GW (G₀W₀@PBE) run on MgO (Fm-3m) finished: theoretical energy gap = 7.22 eV [measured: band gap = 7.83 eV]